LiSbO3 in Pnna | hybrid DFT (HSE06) | computed minimum direct band gap: 4.28 eV
Li2InGaSi2Te2Se6 in P1 | hybrid DFT (HSE06) | computed minimum direct band gap: 2.79 eV | computed band-gap energy (incl. SOC): 2.67 eV
TlGaTe2 in I4/mcm | hybrid DFT (HSE06) | computed minimum direct band gap: 0.92 eV
Bi2MoO6 in P21 | hybrid DFT (HSE06) | computed minimum direct band gap: 3.37 eV
Zn2Ga2O5 in Cmcm | hybrid DFT (HSE06) | computed minimum direct band gap: 2.84 eV | computed band-gap energy (incl. SOC): 2.84 eV
α-VTeO4 | hybrid DFT (HSE06) | computed minimum direct band gap: 3.50 eV
Ga7P7H3Cl3 in C2/m | hybrid DFT (HSE06) | computed minimum direct band gap: 2.67 eV | computed band-gap energy (incl. SOC): 2.50 eV
CuHgBe5AlTe8 in P-42m | hybrid DFT (HSE06) | computed minimum direct band gap: 2.03 eV | computed band-gap energy (incl. SOC): 1.76 eV
SrCaBiTaO6 in R3 | hybrid DFT (HSE06) | computed minimum direct band gap: 4.35 eV | computed band-gap energy (incl. SOC): 3.73 eV
tetragonal inverse spinel Mg2SnO4 | hybrid DFT (HSE06) | computed minimum direct band gap: 4.91 eV | D_calc: 4.78 g/cm3 | signed distance to the hull of all other phases (positive above): -20 meV/atom [experiment: Mg2SnO4 (Fd-3m): density = 4.74 g/cm³]
AlVO4 in P3121 | hybrid DFT (HSE06) | computed minimum direct band gap: 5.25 eV
Cu3ScS3 in P-31m | hybrid DFT (HSE06) | computed minimum direct band gap: 2.17 eV [experiment: Cu3ScS3 (trigonal, P-3): band gap = 1.86 eV (thermal gap from conductivity)]
Tl4HfS4 in P21/c | hybrid DFT (HSE06) | computed minimum direct band gap: 2.88 eV
La2Be2O5 in C2/c | hybrid DFT (HSE06) | computed minimum direct band gap: 5.70 eV
TlLaO3 in Pnma | DFT-PBEsol | computed minimum direct band gap: 1.06 eV
AgAl(AsO4)F in C2/c | hybrid DFT (HSE06) | computed minimum direct band gap: 3.61 eV | computed band-gap energy (incl. SOC): 3.55 eV
CdBeS2 in Pna21 | hybrid DFT (HSE06) | computed minimum direct band gap: 3.63 eV
Sr3AlHO4 in I4/mcm | hybrid DFT (HSE06) | computed minimum direct band gap: 6.09 eV
AgTiO2F in I4/mcm | DFT (r2SCAN) | computed minimum direct band gap: 1.60 eV
Na2SrGeSb2(PO4)6 in R3 | hybrid DFT (HSE06) | computed minimum direct band gap: 4.24 eV
Ba2Sc2O5 in Pbam | hybrid DFT (HSE06) | computed minimum direct band gap: 4.32 eV
HfGe2MoTe3O2F16 in C2 | hybrid DFT (HSE06) | computed minimum direct band gap: 2.77 eV
K2ScSbSe4 in R-3m | hybrid DFT (HSE06) | computed minimum direct band gap: 2.04 eV
CrSiTeO8 in C2221 | r2SCANh | computed minimum direct band gap: 3.48 eV | computed band-gap energy (incl. SOC): 3.39 eV | D_calc: 3.19 g/cm3 | signed distance to the hull of all other phases (positive above): 109 meV/atom